Calculated properties

Compound  Space group  System  Method  Remark  Mean electron effective mass [m_e]  lab value
Sn2OF2  C2/m, #12  uniaxial [001] strain of -2.25%  DFT (LDA)  -  0.85  -
GaAl3N4  Pm  -3% uniaxial strain along [100], other dimensions held  DFT-PBE  -  0.28  -
MgScGaO4  R3m, #160  (0001)-plane biaxial strain: -1.5%  mBJ  -  0.56  -
Ti2ZrO6  Immm, #71  -  mBJ  -  1.69  -
InBN2  P3m1, #156  -  DFT-PBEsol  -  0.17  -
Ba2Sb2O5  P2_1/c, #14  -  DFT-r2SCAN  -  0.57  -
Ge2COS  Cc  +1.5% biaxial strain in the (001) plane, other dimensions held  MS2  -  0.35  -
PbSO4  Pmn2_1, #31  lattice fixed to that of CdSO4  DFT-PBEsol  -  0.59  -
BeHg3Zn2S6  Cm  -  DFT-r2SCAN  -  0.13  -
SnSi5C6  P3m1, #156  +2.4% biaxial strain in (0001), no Poisson relaxation  DFT-PBE  -  0.40  -
KSn2Cl5  I4/mcm, #140  -  DFT-PBE  doubtful  0.53  -
GeC3O8  C2  +4.5% biaxial strain in the (001) plane, other dimensions held  optB88-vdW  -  0.91  -
H2ZrTeO6  R-3, #148  at 8 GPa  DFT-PBE  -  1.07  -
ordered Cd0.25Zn0.75Se  P-43m, #215  +1.6% biaxial strain in (001), no Poisson relaxation  DFT-PBEsol  -  0.07  -
TiO2  Fd-3m, #227  (110)-plane biaxial strain: -1.5%  GLLB-SC  -  1.14  unstrained TiO2 (anatase, I41/amd): electron mass = 1 m_e (single crystal)
CaPbTi2O6  I4mm, #107  -  DFT-PBE  doubtful  0.90  -
Sc2AlN3  Immm, #71  (001)-plane biaxial strain: -3%  r²SCAN+rVV10  -  0.33  -
BaPbTi2O6  Amm2  -  WC  doubtful  0.71  -
CdPbSeTe  P3m1  -  DFT-PBEsol  -  0.16  -
YLuSi2O7  C2/m, #12  (100)-plane biaxial strain: -0.5%  r²SCAN+rVV10  -  0.50  -
Al4TeSe2S  P3m1, #156  -  PBE+D3(BJ)  -  0.45  -
rock-salt AgCl  -  (111)-plane biaxial strain: +2.4%  DFT-r2SCAN  -  0.29  unstrained AgCl (Fm-3m): electron mass = 0.43 m_e (polaron mass, cyclotron resonance)
ordered Ge1.5Si1.5N4  P-6, #174  -  rSCAN  -  0.37  -
ordered MnSe0.75Te0.25  Pmm2, #25  -  optB88-vdW+U  doubtful  0.76  -